Computed values

Task: estimate the AM05 result for a Bi atom occupying a Mg lattice site in orthorhombic Li2MgBr4 in Cmmm, No. 65 (substitution level 1/8) (remark: doubtful: differences from other cells or methods may come from unequal k-meshes, smearings or other settings).
Answer: maximum site-projected spin moment 0.506 μ_B

Task: estimate the HISS result for Eu2SO6 in C2/c.
Answer: maximum site-projected spin moment 5.940 μ_B

Q: What does DD-RSH-CAM give for a neutral P monovacancy in rhombohedral Ba2AuP in R-3m, No. 166 (28-atom simulation cell)?
A: The maximum site-projected spin moment is 0.014 μ_B.

Q: What does GGA-PBEsol give for the (11-20) face of rhombohedral chromium gallium carbide in R-3m, No. 166 (4.3 Å thin film) (remark: doubtful: differences from other cells or methods may come from unequal k-meshes, smearings or other settings)?
A: The maximum site-projected spin moment is 1.071 μ_B.

Task: estimate the rVV10 result for a nanosheet of monoclinic HfVSnS6 in Cm, No. 8 (2-layer).
Answer: maximum site-projected spin moment 1.009 μ_B

Task: estimate the PBEsol+SOC result for HoSF in P4/nmm.
Answer: maximum site-projected spin moment 3.650 μ_B and magnitude of the largest atomic orbital magnetic moment 3.494 μ_B

Q: What does GGA-PBEsol give for the (100) face of tetragonal Cs4RuO4 in I4/m, No. 87 (4.3 Å thin film) (remark: not the ground state)?
A: The maximum site-projected spin moment is 1.015 μ_B.

Q: What does HSE06 give for a neutral H monovacancy in a sheet of YHBrI (36-atom simulation cell) (remark: doubtful: differences from other cells or methods may come from unequal k-meshes, smearings or other settings)?
A: The maximum site-projected spin moment is 0.079 μ_B.

Task: estimate the optPBE-vdW result for monoclinic KCr5Se8 in C2/m, No. 12.
Answer: maximum site-projected spin moment 2.989 μ_B

Task: estimate the r²SCAN result for a neutral O vacancy (next to 1 Si and 2 Ti) in ZrTi2SiO8 in Cmmm (48-atom cell) (remark: doubtful).
Answer: maximum site-projected spin moment 0.360 μ_B

Task: estimate the r²SCAN+SOC result for Se substituting for Br in Y2O2BrI in P4mm (1 in 4) (remark: doubtful: differences from other cells or methods may come from unequal k-meshes, smearings or other settings).
Answer: maximum site-projected spin moment 0.478 μ_B

Q: What does r²SCAN give for Rb2CuF5 in P4/mmm?
A: The maximum site-projected spin moment is 1.156 μ_B.

Task: estimate the LDA result for the (110) surface of Rh3Ni in Pmmm (6.5 Å film) (remark: doubtful: the smearing may have much effect on the result).
Answer: maximum site-projected spin moment 0.015 μ_B

Task: estimate the r²SCAN result for monoclinic HfTiV2O8 in Pm, No. 6.
Answer: maximum site-projected spin moment 1.049 μ_B and mixing energy relative to TiVO4 and HfVO4 in the Pmc21 structure -0.656 meV/atom

Task: estimate the HSE12 result for the (0001) face of rhombohedral MgMn2F6 in R-3, No. 148 (20.3 Å thin film).
Answer: maximum site-projected spin moment 4.465 μ_B

Task: estimate the r²SCAN+D3(BJ)-ATM result for monoclinic CuAsF5 in C2/c, No. 15 (remark: not the ground state).
Answer: maximum site-projected spin moment 0.788 μ_B